{"formula": "PbAuY", "sg": "#194", "case": "on the lattice of YCuPb", "xc": "DFT (r2SCAN)", "average nearest-neighbor distance ⟨dNN⟩ [angstrom]": 2.831, "average distance from the Au site to its 3 nearest neighbors [angstrom]": 2.627}
{"formula": "Co₅Ir₂", "sg": "#166", "case": "+2.25% biaxial strain in the (0001) plane, other dimensions held", "xc": "DFT-PBEsol", "average nearest-neighbor distance ⟨dNN⟩ [angstrom]": 2.494, "minimum first-shell distance around Co [angstrom]": 2.437, "largest Co–ligand distance in the first coordination shell [angstrom]": 2.645}
{"formula": "Al₃Ru₂Nb", "sg": "#123", "case": "+1.12% shear strain between [001] and [100]", "xc": "DFT (r2SCAN)", "average nearest-neighbor distance ⟨dNN⟩ [angstrom]": 2.585, "minimum first-shell distance around Al [angstrom]": 2.513, "largest Al–ligand distance in the first coordination shell [angstrom]": 2.983}
{"formula": "Cd2Al2S2Se3", "sg": "P-3m1", "case": "on the lattice of Mg2Al2S2Se3", "xc": "r2SCAN+D3(BJ)", "average nearest-neighbor distance ⟨dNN⟩ [angstrom]": 2.382, "average distance from the Cd site to its 6 nearest neighbors [angstrom]": 2.693}
{"formula": "Y5Cu4Al", "sg": "P4/mmm", "case": "on the lattice of Sc5Cu4Al", "xc": "DFT (r2SCAN)", "average nearest-neighbor distance ⟨dNN⟩ [angstrom]": 2.815, "mean first-shell distance at the Y site [angstrom]": 2.914}
{"formula": "MnZnGa4O8", "sg": "F-43m", "case": "+2% biaxial strain in the (111) plane, other dimensions held", "xc": "DFT (r2SCAN)", "average nearest-neighbor distance ⟨dNN⟩ [angstrom]": 2.017, "minimum first-shell distance around Zn [angstrom]": 2.006, "largest Zn–ligand distance in the first coordination shell [angstrom]": 2.031}
{"formula": "Y5Si3", "sg": "P63/mcm", "case": "on the lattice of Y5Ge3", "xc": "DFT (r2SCAN)", "average nearest-neighbor distance ⟨dNN⟩ [angstrom]": 2.959, "average distance from the Si site to its 11 nearest neighbors [angstrom]": 3.228}
{"formula": "Ga₅CoFe₄", "sg": "#123", "case": "+2% biaxial strain in the (001) plane, other dimensions held", "xc": "DFT-PBEsol", "average nearest-neighbor distance ⟨dNN⟩ [angstrom]": 2.500, "minimum first-shell distance around Co [angstrom]": 2.503, "largest Co–ligand distance in the first coordination shell [angstrom]": 2.503}
{"formula": "TlCrF₆", "sg": "#148", "case": "on the lattice of MoTlF6", "xc": "DFT-PBEsol", "average nearest-neighbor distance ⟨dNN⟩ [angstrom]": 1.900, "average distance from the Cr site to its 6 nearest neighbors [angstrom]": 1.773}
{"formula": "SrO4", "sg": "C2/c", "case": "+3.6% shear strain between [100] and [010]", "xc": "DFT (r2SCAN)", "average nearest-neighbor distance ⟨dNN⟩ [angstrom]": 1.580, "minimum first-shell distance around Sr [angstrom]": 2.555, "largest Sr–ligand distance in the first coordination shell [angstrom]": 2.990}
{"formula": "Mg2CrN3", "sg": "C2/c", "case": "on the lattice of Mg2WN3", "xc": "DFT (r2SCAN)", "average nearest-neighbor distance ⟨dNN⟩ [angstrom]": 1.914, "average distance from the Cr site to its 5 nearest neighbors [angstrom]": 1.938}
{"formula": "ScRbS₂", "sg": "#194", "case": "on the lattice of CsScS2", "xc": "hybrid DFT (HSE06)", "average nearest-neighbor distance ⟨dNN⟩ [angstrom]": 2.833, "average distance from the Rb site to its 6 nearest neighbors [angstrom]": 3.393}
{"formula": "indium triiodide", "case": "two-dimensional structure", "xc": "hybrid DFT (HSE06)", "average nearest-neighbor distance ⟨dNN⟩ [angstrom]": 2.927, "out-of-plane distance between the outermost atoms [angstrom]": 3.383, "lattice constant a [angstrom]": 7.385, "average distance from the I site to its 2 nearest neighbors [angstrom]": 2.927}
{"formula": "ordered LaScHf₀.₅Zr₀.₅Pt₂", "sg": "#21", "case": "+2.25% shear strain between [100] and [001]", "xc": "DFT (r2SCAN)", "average nearest-neighbor distance ⟨dNN⟩ [angstrom]": 2.830, "minimum first-shell distance around Pt [angstrom]": 2.661, "largest Pt–ligand distance in the first coordination shell [angstrom]": 2.722}
{"formula": "ordered Sc₀.₅Ga₀.₅N", "sg": "#164", "case": "on the lattice of InGaN2", "xc": "DFT (r2SCAN)", "average nearest-neighbor distance ⟨dNN⟩ [angstrom]": 2.220, "average distance from the Sc site to its 6 nearest neighbors [angstrom]": 2.259}
{"formula": "Ag₂BaGeSe₃S", "sg": "#8", "case": "+1.5% biaxial strain in the (010) plane, other dimensions held", "xc": "DFT (r2SCAN)", "average nearest-neighbor distance ⟨dNN⟩ [angstrom]": 2.524, "minimum first-shell distance around Ag [angstrom]": 2.618, "largest Ag–ligand distance in the first coordination shell [angstrom]": 2.756}
{"formula": "HgCuAgGeTe₄", "sg": "#82", "case": "+1.6% uniaxial strain along [110], other dimensions held", "xc": "DFT (r2SCAN)", "average nearest-neighbor distance ⟨dNN⟩ [angstrom]": 2.647, "minimum first-shell distance around Cu [angstrom]": 2.572, "largest Cu–ligand distance in the first coordination shell [angstrom]": 2.575}
{"formula": "TiReSe4", "sg": "P-3m1", "case": "on the lattice of TiReS4", "xc": "rev-vdW-DF2", "average nearest-neighbor distance ⟨dNN⟩ [angstrom]": 2.508, "average distance from the Se site to its 3 nearest neighbors [angstrom]": 2.512}
{"formula": "AuPtCa₂", "sg": "#38", "case": "+2.4% uniaxial strain along [100], other dimensions held", "xc": "DFT (r2SCAN)", "average nearest-neighbor distance ⟨dNN⟩ [angstrom]": 2.944, "minimum first-shell distance around Ca [angstrom]": 3.047, "largest Ca–ligand distance in the first coordination shell [angstrom]": 3.101}
{"formula": "Fe₃DyB₂", "sg": "#191", "case": "+2.25% shear strain between [11-20] and [0001]", "xc": "DFT-PBEsol", "average nearest-neighbor distance ⟨dNN⟩ [angstrom]": 2.174, "minimum first-shell distance around B [angstrom]": 2.031, "largest B–ligand distance in the first coordination shell [angstrom]": 2.071}
{"formula": "BaPbGe2O6", "sg": "Fm-3m", "case": "on the lattice of SrPbGe2O6", "xc": "DFT (r2SCAN)", "average nearest-neighbor distance ⟨dNN⟩ [angstrom]": 2.072, "average distance from the Ba site to its 12 nearest neighbors [angstrom]": 2.707}
{"formula": "Cd₄HfSc₃", "sg": "#123", "case": "on the lattice of Sc3HfZn4", "xc": "DFT (r2SCAN)", "average nearest-neighbor distance ⟨dNN⟩ [angstrom]": 2.863, "average distance from the Cd site to its 8 nearest neighbors [angstrom]": 2.872}
{"formula": "BiAs₂Te₃", "sg": "#164", "case": "+3.6% shear strain between [1-100] and [0001]", "xc": "r2SCAN+D3(BJ)", "average nearest-neighbor distance ⟨dNN⟩ [angstrom]": 2.893, "minimum first-shell distance around Te [angstrom]": 2.832, "largest Te–ligand distance in the first coordination shell [angstrom]": 3.237}
{"formula": "C4H10N2S4", "sg": "P21/c", "case": "+1.5% shear strain between [010] and [001]", "xc": "r2SCAN+D3(BJ)", "average nearest-neighbor distance ⟨dNN⟩ [angstrom]": 1.218, "minimum first-shell distance around C [angstrom]": 1.086, "largest C–ligand distance in the first coordination shell [angstrom]": 1.459}
{"formula": "InAu₂O₄", "sg": "#88", "case": "on the lattice of Cu2InO4", "xc": "DFT (r2SCAN)", "average nearest-neighbor distance ⟨dNN⟩ [angstrom]": 2.030, "average distance from the Au site to its 4 nearest neighbors [angstrom]": 2.011}
{"formula": "In₂Ni₃AgZr₂", "sg": "#115", "case": "+3% uniaxial strain along [001], other dimensions held", "xc": "DFT (r2SCAN)", "average nearest-neighbor distance ⟨dNN⟩ [angstrom]": 2.760, "minimum first-shell distance around Ni [angstrom]": 2.718, "largest Ni–ligand distance in the first coordination shell [angstrom]": 3.353}
{"formula": "ZnAu₃V₂", "sg": "#123", "case": "on the lattice of V2Pt3Zn", "xc": "DFT (r2SCAN)", "average nearest-neighbor distance ⟨dNN⟩ [angstrom]": 2.698, "average distance from the Au site to its 12 nearest neighbors [angstrom]": 2.713}
{"formula": "Pd₂RuV", "sg": "#123", "case": "on the lattice of VRuCo2", "xc": "DFT-PBEsol", "average nearest-neighbor distance ⟨dNN⟩ [angstrom]": 2.513, "average distance from the Pd site to its 12 nearest neighbors [angstrom]": 2.525}
{"formula": "InPdPt₂Mg₄", "sg": "#166", "case": "on the lattice of Mg4Pt2PdAg", "xc": "DFT (r2SCAN)", "average nearest-neighbor distance ⟨dNN⟩ [angstrom]": 2.674, "average distance from the In site to its 8 nearest neighbors [angstrom]": 2.826}
{"formula": "Al₆PAs₅", "sg": "#146", "case": "on the lattice of Ga6PAs5", "xc": "hybrid DFT (HSE06)", "average nearest-neighbor distance ⟨dNN⟩ [angstrom]": 2.420, "average distance from the Al site to its 4 nearest neighbors [angstrom]": 2.442}
{"formula": "ordered MgPbP₁.₅As₀.₅", "sg": "#5", "case": "on the lattice of Mg2Sn2P3As", "xc": "hybrid DFT (HSE06)", "average nearest-neighbor distance ⟨dNN⟩ [angstrom]": 2.525, "average distance from the Pb site to its 4 nearest neighbors [angstrom]": 2.588}
{"formula": "WNbGe₂Si₂", "sg": "#12", "case": "+1.6% biaxial strain in the (001) plane, other dimensions held", "xc": "DFT (r2SCAN)", "average nearest-neighbor distance ⟨dNN⟩ [angstrom]": 2.692, "minimum first-shell distance around Nb [angstrom]": 2.743, "largest Nb–ligand distance in the first coordination shell [angstrom]": 2.764}